Simulation summary

r2SCAN predicts that Sc2HfIr3Ge3 in Amm2 has a C44 of 103 GPa, a C55 of 86.0 GPa and a C66 of 93.8 GPa.